DFT results

1. Cs2TlMg2Br7 (space group I4/mmm): r²SCAN with spin–orbit coupling valence spin splitting 0.00 meV, valence spin splitting coefficient α 0.00 eV Å, conduction spin splitting 0.00 meV, conduction spin splitting coefficient α 0.00 eV Å
2. trigonal LaBiO2S (space group P3m1): r2SCAN meta-GGA energy above hull 55 meV/atom, cohesive energy 5.18 eV/atom, density 7.12 g/cm³, formation energy with spin-orbit coupling -2.122 eV/atom